Calculated properties

crystal; space group; case; theory; result
Mg2Zn3O5; Imm2; -1.5% biaxial strain in the (001) plane; DFT-PBEsol; "a-axis lattice constant 3.195 Å; unit cell dimension b 15.93 Å; lattice parameter c 4.619 Å; volumetric mass density 4.587 g/cm3; mean nearest-neighbor separation 1.964 Å; shortest bond length from Mg to its first coordination sphere 1.959 Å"
trigonal Mo4 S5 Se3; P3m1; -; PBE+D3(BJ); "a-axis lattice constant 3.195 Å; lattice parameter c 24.66 Å; volumetric mass density 5.948 g/cm3; mean nearest-neighbor separation 2.443 Å; shortest bond length from Mo to its first coordination sphere 2.401 Å; longest Mo bond length in the first coordination shell 2.519 Å"
monoclinic Ge1 O6 Si1 Ti1; P2; uniaxial [010] strain of -3%; DFT-r2SCAN; "a-axis lattice constant 5.340 Å; unit cell dimension b 5.753 Å; lattice parameter c 5.489 Å; volumetric mass density 2.726 g/cm3; mean nearest-neighbor separation 1.674 Å; shortest bond length from Si to its first coordination sphere 1.612 Å"
trigonal Al1 Cu2 In1 O4; P-3m1; -; DFT-PBEsol; "a-axis lattice constant 3.062 Å; lattice parameter c 11.52 Å; volumetric mass density 5.912 g/cm3; mean nearest-neighbor separation 1.891 Å"